DFT results

ordered Zr0.5Ti0.25Hf0.25O2 (C222, no. 21)
functional: PBEsol
formation energy: -3.38 eV per atom